Calculated properties

formula & symmetry & theory & result \\
\hline
B2 Fe1 Mo1 & Pnma, #62 & r2SCAN meta-GGA & density 7.75 g/cm³; cohesive energy 5.99 eV/atom; states at Fermi level 0.407 per eV per atom \\
Co1 F6 In1 & P-1, #2 & r2SCAN+U & largest atomic moment 3.17 μB; magnetisation 0.00 T; lead of parallel spins over the best other order -4 meV per magnetic atom \\
Cs3Ru4P5 & C2/m & r2SCAN+rVV10 & net magnetic moment 0.00 μB per atom \\
Mn1 Ni1 O6 Tl2 & R3, #146 & r2SCAN+U & density 9.18 g/cm³; energy above competing phases 38 meV/atom \\
C1 Ge3 Lu5 & P6$_3$/mcm, #193 & r2SCAN meta-GGA & density 9.95 g/cm³; energy above competing phases -10 meV/atom; cohesive energy 5.38 eV/atom; states at Fermi level 0.62 per eV per atom \\
C2 Cl4 F2 & C2/m, #12 & r2SCAN+rVV10 & volume 18.9 Å³ per atom \\
Tl2Hg3Se3S & P-1 & r2SCAN+rVV10 & calculated band gap 1.41 eV \\
N1 Ni1 V1 & P4/nmm, #129 & r2SCAN meta-GGA & largest atomic moment 0.41 μB; magnetisation 0.00 T; size of the spin polarisation at Fermi level 0.0 %; lead of parallel spins over the best other order -2 meV per magnetic atom \\
ZrNiBC & P4/nmm & r2SCAN meta-GGA & formation energy -0.70 eV per atom \\
Al2 Mg1 N4 Zr1 & I-4, #82 & r2SCAN meta-GGA & density 3.85 g/cm³; energy above competing phases 163 meV/atom; cohesive energy 5.67 eV/atom \\
Be1 Ni6 W1 & P4/mmm, #123 & r2SCAN meta-GGA & net magnetic moment 0.00 μB per atom \\
Cl4 Li2 Mg1 & Imma, #74 & HSE06 hybrid DFT & calculated band gap 6.82 eV \\